Simulation summary

At the RPBE level, a single Ru adatom on Cu(111) with Pt in a quarter of its top layer (remark: the same calculation in r2SCAN+rVV10 missed its lab check on metal adatoms; the added element's arrangement is assumed) shows an adsorption energy from the free atom (negative if bound) of -2.768 eV.